Simulation summary

Crystal & Symmetry & System & Theory & Remark & Result \\
\hline
Ti$_2$Nb$_3$Ru$_5$ & P4/mmm, tetragonal & strained +3% in shear between [001] and [110] & GGA-PBEsol & - & DOS within ~0.2 eV of E$_F$ 0.911 states/eV per atom; E$_{strain}$ 3.422 meV atom⁻¹; shear stress component 2.527 GPa \\
CaNi$_2$As$_2$ & P4/nmm, tetragonal & -4.5% equibiaxial strain in (001) & TM & doubtful: the k-mesh, or the interpolation on it, may be too coarse & DOS within ~0.2 eV of E$_F$ 0.570 states/eV per atom \\
Nb$_2$C & P-3m1, trigonal & strained +1.2% in shear between [1-100] and [11-20] & r²SCAN & - & DOS within ~0.2 eV of E$_F$ 0.331 states/eV per atom; ⟨v$_F$⟩ 3.351 10⁵ m/s; E$_{strain}$ 0.889 meV atom⁻¹; shear stress component 1.654 GPa \\
Hf2Ti2N & Cmmm & - & optB86b-vdW & - & DOS within ~0.2 eV of E$_F$ 0.715 states/eV per atom \\